Computed values

We ran PBEsol on ZrAuInCl6 [P3m1] (remark: doubtful) and found that its directional harmonic mean hole mass ⟨1/mh*⟩⁻¹ is 0.941 m0.
We ran MACE-MPA-0 (machine-learned potential) on ZnPtHfMg [F-43m] (-0.75% (001) biaxial strain) and found that its E(ε) − E(0) is 0.865 meV per atom and its average in-plane normal stress (+ tensile, − compressive) is -1.064 GPa.
We ran PET-OMat-S+D3(BJ) (machine-learned potential) on SrMg5P4 [P-3m1] (remark: without LO-TO splitting) and found that its ω_max(Γ) is 361 cm⁻¹.
When MgBe3SeTe3 [R3m] (-0.8% [0001] uniaxial strain) is calculated with r2SCAN, the E(ε) − E(0) is 0.547 meV per atom and the longitudinal stress in uniaxial tension (+) or compression (−) is -0.924 GPa.
We ran optPBE-vdW on SnAuPr [P6_3mc] and found that its volume per atom is 25.9 Å^3/atom.
When Ruddlesden-Popper dibarium stannate [I4/mmm] (+0.5% [001] uniaxial strain) is calculated with HSE06, the theoretical minimum direct band gap is 4.756 eV, the E(ε) − E(0) is 0.185 meV per atom and the longitudinal stress in uniaxial tension (+) or compression (−) is 0.758 GPa.
When Be2BaP2 [P-3m1] is calculated with PET-OMat-S (machine-learned potential), the volume per atom is 19.0 Å^3/atom.
When TaNbPt4Al6 [I4/mmm] is calculated with HISS, the electronic density of states near the Fermi level (within about 0.4 eV) is 0.264 states/eV per atom.
We ran WC on Hf4GeC3 [Pm-3m] (remark: doubtful: it includes the strain energy of another functional's geometry) and found that its HfC–HfGe mixing energy (Fm-3m endmembers as reference) is 393.6 meV per atom.
When TiSn3O8 [C222] is calculated with r2SCAN, the shear modulus (VRH average) is 54.55 GPa, the Young's modulus (Voigt–Reuss–Hill average) is 148.2 GPa, the highest Γ-point phonon frequency of the simulation cell is 789.2 cm⁻¹, the TiO2–SnO2 mixing energy (I41/amd endmembers as reference) is 16.95 meV per atom, the Poisson's ratio from the Hill-averaged bulk and shear moduli is 0.359 and the aggregate compressional wave velocity VP is 6.659 km/s.
When Hf2FeCu [Fm-3m] is calculated with r2SCAN, the softest optical mode frequency at q = 0 (negative if unstable) is 138.9 cm⁻¹.
When Ga2ZnAu2 [P-3m1] is calculated with HSE06, the elastic constant C33 is 200.9 GPa, the elastic constant C44 is 38.06 GPa, the Poisson's ratio from the Hill-averaged bulk and shear moduli is 0.331, the aggregate compressional wave velocity VP is 3.669 km/s, the shear sound speed (polycrystalline) is 1.843 km/s and the Debye temperature from elastic wave velocities is 235.0 K.
When MoTi3Ge2 [P4/mmm] is calculated with PBEsol (remark: doubtful: differences from other cells or methods may come from unequal k-meshes, smearings or other settings), the phonon-limited basal-plane resistivity at room temperature is 83.45 micro-ohm cm, the c-axis electron-phonon resistivity at room temperature is 48.04 micro-ohm cm, the electron-phonon mass enhancement parameter λ is 0.596 and the electronic mean free path at room temperature is 2.506 nm.
When NbZrS3Te [P3m1] is calculated with r2SCAN+rVV10, the formation energy from the elements is -1.28 eV/atom.
We ran HSE06 on BiCdBa2As [Cmc2_1] and found that its volume per atom is 36.3 Å^3/atom.
We ran PBEsol on Ga2Cu2ZrY [P-6m2] and found that its electronic density of states near the Fermi level (within about 0.2 eV) is 0.752 states/eV per atom, its shear modulus (VRH average) is 58.24 GPa, its Young's modulus (Voigt–Reuss–Hill average) is 147.6 GPa, its elastic constant C11 is 210.9 GPa, its elastic constant C12 is 63.93 GPa and its elastic constant C13 is 75.16 GPa.